DFT results

crystal	symmetry	case	theory	remark	lowest optical phonon at the zone centre (negative if imaginary) [cm⁻¹]
lonsdaleite (C)	-	(0001) biaxial strain, ε = +1%	LCBOP (force field)	-	691.9
NaZnSb	P4/nmm	-	PET-OMAD-S (machine-learned potential)	-	31.15
HfSSe	P3m1, #156	(0001) biaxial strain, ε = -3.6%	PBE+D3(BJ)	-	109.6
hcp Mg	P63/mmc, #194	ε_biax = +2% in the (0001) plane, all other strains zero	GGA-PBE	-	122.0
hexagonal-diamond Ge	P63/mmc	+2.4% biaxial strain in the (10-10) plane	r²SCAN	-	61.50
Ga4Al2N3As3	P3m1, #156	-	PET-MAD-S 1.6 (machine-learned potential)	-	46.06
V4HfCN4	R3m	-	GFN1-xTB (tight binding)	doubtful: it relaxed to a cell whose proportions differ from the given one's by over 8%	79.51
hexagonal NiSe	P63/mmc	at 7.5 GPa	GGA-PBEsol	-	114.1
Sn4Se5S3	P3m1	-	PET-MAD-S 1.6+D3(BJ) (machine-learned potential)	-	67.84
TaTi2IrO8	Pmmm, #47	-	PET-OMat-S (machine-learned potential)	-	-182.6
ordered Si0.5Ge0.5	I-4m2, #119	-	LDA	-	108.1
Fe3Co2Ni7	Amm2, #38	-	MEAM (force field)	-	122.2